Simulation summary

* Ni₃Na₂O₆ [Cm]: r2SCAN+U net magnetization 0.00 μB/atom
* Ga₂Fe₂S₅ [P3̄m1]: r2SCAN+rVV10 average volume per atom 18.9 Å³/atom
* VGaO₄ [I4₁md]: HSE06 hybrid DFT theoretical min. direct gap 2.05 eV
* Mo₃Au₃Se₇I₇ [R3]: r2SCAN meta-GGA theoretical min. direct gap 2.13 eV